Simulation summary

Mg2PoTe [I-42d]; r2SCAN+rVV10; volume: 34.8 Å3/atom
PtInSi [R3̄m]; r2SCAN; volume: 18.8 Å3/atom